DFT results

Ba2SrTi3O9 [Cmmm, no. 65], under uniaxial strain of +0.8% in the [100] direction / r²SCAN / volume 13 Å³/atom
LaAlO3 [I4/mcm] / HSE06 / calculated band gap 5.0 eV; vs measured: LaAlO3 (perovskite): band gap 5.6 eV (d-state bandgap)